When an ordered monolayer of the phosphonic acid C11H25O4P (R-PO(OH)2 → RPO3H* + ½ H2, R = 11-hydroxyundecyl) on bare Ta(110) substrate is calculated with optB88-vdW on rev-vdW-DF2 geometries (remark: not checked against measurements; a small difference, which magnifies errors), the differential reaction energy per molecule from 3.72 to 4.35 molecules/nm² (negative = favorable) is -5.2 eV and the differential reaction energy per molecule from 4.35 to 5.21 molecules/nm² (negative = favorable) is -3.4 eV.
When an ordered monolayer of the alcohol C12H26O (R-OH → RO* + H*, R = dodecyl, H* on a surface anion) on bare RuO2(110) is calculated with BEEF-vdW on rev-vdW-DF2 geometries (remark: not checked against measurements; r2SCAN+rVV10's magnetism here may be an artefact; a small difference, which magnifies errors; at one density or more, protons moved, so the layer isn't quite the equation's product; at one density or more, without spin, though the layer may be magnetic), the differential reaction energy per molecule from 3.40 to 5.10 molecules/nm² (negative = favorable) is -1.5 eV.
When an ordered monolayer of the phosphonic acid C18H39O3P (R-PO(OH)2 → RPO3* + H2, R = octadecyl) on bare Al(111) substrate is calculated with rev-vdW-DF2 (remark: not checked against measurements; a thicker slab binds a little more weakly; a small difference, which magnifies errors; at one density or more, the molecules pull a cation off the surface, and may etch it), the differential reaction energy per molecule from 4.15 to 4.84 molecules/nm² (negative = favorable) is -8.7 eV.
We ran optB88-vdW on rev-vdW-DF2 geometries on an ordered monolayer of the thiol C7H8S (R-SH → RS* + ½ H2, R = benzyl) on bare W(110) substrate (remark: not checked against measurements; a small difference, which magnifies errors) and found that its differential reaction energy per molecule from 3.54 to 4.04 molecules/nm² (negative = favorable) is -1.7 eV and its differential reaction energy per molecule from 4.04 to 4.72 molecules/nm² (negative = favorable) is -3.4 eV.